Simulation summary

* amorphous InGaZnO4 (cooled at 270 K/ps), In atom (bonded to 5 O; 3.99 Å from the defect) at interstitial H (charge -1; as H on metal; nearest metals Ga at 1.6 Å, Zn at 2.3 Å, Zn at 2.5 Å, In at 3.1 Å and Ga at 3.1 Å): LAK on r2SCAN geometries (remark: such values missed their lab check, which had only other elements; a learned potential made the glass; usually not the lowest form at this charge) C_Q (e²qQ/h) of ¹¹⁵In 311 MHz